TiO2 in its rutile form, (100)-oriented film under 0% biaxial strain, space group P42/mnm | r²SCAN+rVV10 (remark: not checked against measurements) | mean bond length of Ti: 1.954 Å | shortest bond of Ti: 1.945 Å | effective coordination number of Ti: 6 | largest displacement of Ti from its ideal site: 0.00 Å | largest displacement of O from its ideal site: 0.00 Å